Calculations on tetragonal SrCaTi₂O₆ in I4̄2m, tetragonal (biaxial ε∥ = -0.8%, (001) plane) with GGA-PBEsol yield a strain perpendicular to the (001) plane of 0.554 %.
Calculations on trigonal AlB₂N₂P in P3m1, trigonal with GGA-PBE yield a harmonic mean of the directional hole effective masses of 0.380 m0, a Hill-averaged shear modulus GH of 127.4 GPa, an E_Hill of 316.3 GPa, an elastic constant C11 of 357.6 GPa and an elastic constant C12 of 159.8 GPa.
With GGA-PBEsol, we obtain for orthorhombic HfWSbP in Imm2, orthorhombic (biaxial ε∥ = -1.2%, (001) plane) (remark: doubtful) an average Fermi velocity of 4.524 10⁵ m/s.
With GGA-PBEsol, we obtain for Pd2CoNi in Fm-3m (at 6 GPa) an average volume per atom of 12 Å³/atom.
With PET-OMat-S (machine-learned potential), we obtain for tetragonal V₂Al in P4₂/mnm, tetragonal an elastic constant C44 of 58.55 GPa.
Calculations on hexagonal Zr₄C₃Si in P6₃/mmc, hexagonal with r²SCAN (remark: doubtful) yield a DOS within ~0.4 eV of EF of 0.203 states/eV per atom.
Calculations on cubic CoPd in Pm3̄m, cubic with EAM (force field) yield a structural energy difference relative to the P6̄m2 form of 17.87 meV/atom.
Calculations on hexagonal RhCo₄Ag in P6̄, hexagonal with RPBE yield a ΔHf of 0.2 eV per atom.
With GGA-PBE, we obtain for orthorhombic CrGeAs in Pbca, orthorhombic a maximum spin magnetic moment on a single atom of 2.710 Bohr magnetons.
Calculations on Ru4GeSi3 in R3 with MACE-MPA-0 (machine-learned potential) (remark: without LO-TO splitting) yield a highest-frequency Γ mode without LO–TO splitting of 416 cm⁻¹.
With GGA-PBE, we obtain for B2 NiMn ((001) biaxial strain, ε∥ = +2%, ε⊥ = 0) a lowest ω_opt(Γ) (< 0 if imaginary) of 221.3 cm⁻¹.
Calculations on cubic AuAl in Pm3̄m, cubic with PET-OMAD-S (machine-learned potential) yield a structural energy difference relative to the P21/m form of 143.9 meV/atom.
With GGA-PBE, we obtain for InN in F-43m (-2.4% biaxial strain in the (001) plane) a strain energy Es of 7.985 meV/atom and a mean biaxial stress (tension positive) of -3.357 GPa.
In experiments on Si (phase not stated), the hole mass is 0.16 m_e (smallest effective mass). With GGA-PBE, we obtain for open-framework silicon (Si24) a harmonic mean of the directional hole effective masses of 0.300 m0.
With MACE-MPA-0 (machine-learned potential), we obtain for Ba2Mn2Sb2O in P63/mmc (+1% biaxial strain in the (0001) plane) a strain energy Es of 1.455 meV/atom and a mean biaxial stress (tension positive) of 0.799 GPa.
With RPBE, we obtain for MnRuO3 in R3c (-2% biaxial strain in the (0001) plane) a DOS within ~0.2 eV of EF of 0.391 states/eV per atom, a spin polarization near EF of 95.69 % and a maximum spin magnetic moment on a single atom of 3.418 Bohr magnetons.
Calculations on orthorhombic HfSiC₂ in Pmm2, orthorhombic with GGA-PBEsol yield a DOS within ~0.2 eV of EF of 0.370 states/eV per atom and an average Fermi velocity of 5.953 10⁵ m/s.
Calculations on cubic Cs₂LiBiBr₆ in Fm3̄m, cubic (+1% [111] uniaxial strain, lateral dimensions fixed) with GGA-PBEsol yield a calculated Eg of 2.8 eV.
Calculations on tetragonal BaSnO₂ in P4mm, tetragonal with DFT-LDA yield an elastic constant C33 of 62.67 GPa and an elastic constant C44 of 45.06 GPa.
With DFT-LDA, we obtain for rhombohedral Cu₂Zn₃O₅ in R3m, rhombohedral (remark: doubtful) a ΔHf of -1.3 eV per atom.
With MACE-MPA-0 (machine-learned potential), we obtain for Ta5Al2C3 in R-3m (+2% biaxial strain in the (0001) plane, other dimensions held) a strain energy Es of 18.21 meV/atom and a mean biaxial stress (tension positive) of 10.07 GPa.
Calculations on rhombohedral Y₃Pd₄ in R3̄, rhombohedral (ε_[0001] = +1.5%, uniaxial) with DFT-LDA yield a calculated Eg of 0.0 eV.
Calculations on rhombohedral GaBP₂ in R3m, rhombohedral with PBEsol+D3(BJ) (remark: doubtful: the gap is so narrow that the bands may be crossed or inverted) yield a calculated Eg of 0.1 eV.
With HSE, we obtain for orthorhombic SbFeCTe in Pmn2₁, orthorhombic a maximum spin magnetic moment on a single atom of 2.747 Bohr magnetons.